DFT results

With HSE06 on r2SCAN geometries, we obtain for slip by 1/3[2-1-10] on the (0001) plane in hexagonal silicon carbide (P63mc) (4H polytype, in the shuffle set, under 2% tensile biaxial strain in the plane) (remark: not checked against measurements) a γus (normal and lateral relaxation) of 4137 mJ/m².

Calculations on slip by 1/6[11-2] on the (111) plane in cubic zinc sulfide (F-43m) (in the glide set, with 2×10²⁰ free electrons per cm³) with LDA on r2SCAN geometries (remark: not checked against measurements) yield an unstable stacking-fault energy, relaxed only along the normal of 881 mJ/m² and a generalised stacking fault energy at complete slip, with relaxation restricted to the normal direction of 18.1 mJ/m².

Calculations on slip by 1/3[2-1-10] on the (01-10) plane in hexagonal molybdenum phosphide (P-6m2) with LDA on r2SCAN geometries (remark: not checked against measurements) yield an unstable stacking-fault energy, relaxed only along the normal of 1861 mJ/m².

Calculations on slip by 1/3[2-1-10] on (01-11) in ZrB2 (P6/mmm) (between atomic planes 1.45 Å apart) with RPBE on r2SCAN geometries (remark: not checked against measurements) yield an unstable stacking-fault energy, relaxed only along the normal of 3890 mJ/m².

With r2SCAN, we obtain for slip by 1/3[-12-10] on the (10-10) plane in hexagonal ruthenium (P63/mmc) (under 3% tensile strain along the plane's normal, counting the work against that constant stress) (remark: not checked against measurements) a γus (normal and lateral relaxation) of 877 mJ/m² and a u_max/u_slip on the γ-line, relaxed both normal to the plane and sideways of 0.34.

With r2SCAN, we obtain for slip by 1/3[1-100] on the (0001) plane in hexagonal indium phosphide (P63mc) (in the glide set) (remark: not checked against measurements) an unstable stacking-fault energy, relaxed only along the normal of 1099 mJ/m², a fractional slip displacement at the energy maximum, relaxed only along the plane normal of 0.5, a peak restoring shear stress from the GSFE curve, normal-only relaxation of 14.97 GPa and a generalised stacking fault energy at complete slip, with relaxation restricted to the normal direction of -8.4 mJ/m².

With LDA on r2SCAN geometries, we obtain for slip by 1/2[1-10] on (111) in Cu (Fm-3m) (remark: not checked against measurements) a γus (normal and lateral relaxation) of 202 mJ/m².

Calculations on [0001](10-10) slip in hexagonal cadmium sulfide (P63mc) (between atomic planes 2.40 Å apart) with r2SCAN (remark: not checked against measurements; a relaxation didn't converge; the crystal came apart on this path, so it's no barrier to slip) yield an unstable stacking-fault energy, relaxed only along the normal of 1200 mJ/m², a fractional slip displacement at the energy maximum, relaxed only along the plane normal of 0.5 and a peak restoring shear stress from the GSFE curve, normal-only relaxation of 8.29 GPa.

With LDA on r2SCAN geometries, we obtain for slip by 1/2[1-10] on (110) in Al (Fm-3m) (remark: not checked against measurements) an unstable stacking-fault energy, relaxed only along the normal of 492 mJ/m².

Calculations on slip by 1/2[1-11] on the (110) plane in tetragonal copper dialuminide (I4/mcm) (between atomic planes 1.35 Å apart) with PBEsol on r2SCAN geometries (remark: not checked against measurements) yield an unstable stacking-fault energy, relaxed only along the normal of 1152 mJ/m².

With r2SCAN, we obtain for slip by 1/3[-12-10] on the (10-10) plane in hexagonal zirconium (P63/mmc) (under 2% compressive biaxial strain in the plane) (remark: not checked against measurements) an unstable stacking-fault energy, relaxed only along the normal of 148 mJ/m², a fractional slip displacement at the energy maximum, relaxed only along the plane normal of 0.31 and a peak restoring shear stress from the GSFE curve, normal-only relaxation of 2.29 GPa.

With LDA on r2SCAN geometries, we obtain for slip by 1/2[1-10] on the (111) plane in cubic gallium arsenide (F-43m) (in the shuffle set, under 3% tensile strain along the plane's normal, counting the work against that constant stress) (remark: not checked against measurements) an unstable stacking-fault energy, relaxed only along the normal of 1179 mJ/m².

With PBEsol on r2SCAN geometries, we obtain for slip by 1/3[2-1-10] on (01-10) in WC (P-6m2) (remark: not checked against measurements) an unstable stacking-fault energy, relaxed only along the normal of 4916 mJ/m².

With r2SCAN, we obtain for slip by 1/6[11-2] on (111) in AlSb (F-43m) (in the glide set, with 2×10²⁰ free holes per cm³) (remark: not checked against measurements) an unstable stacking-fault energy, relaxed only along the normal of 1046 mJ/m², a fractional slip displacement at the energy maximum, relaxed only along the plane normal of 0.5, a peak restoring shear stress from the GSFE curve, normal-only relaxation of 13.33 GPa and a generalised stacking fault energy at complete slip, with relaxation restricted to the normal direction of 26.8 mJ/m².

With r2SCAN, we obtain for slip by 1/2[1-10] on (111) in GaSb (F-43m) (in the shuffle set, under 3% compressive strain along the plane's normal, counting the work against that constant stress) (remark: not checked against measurements) a γus (normal and lateral relaxation) of 968 mJ/m² and a u_max/u_slip on the γ-line, relaxed both normal to the plane and sideways of 0.5.

With PBEsol on r2SCAN geometries, we obtain for slip by 1/3[-12-10] on the (10-11) plane in hexagonal yttrium (P63/mmc) (remark: not checked against measurements) an unstable stacking-fault energy, relaxed only along the normal of 438 mJ/m².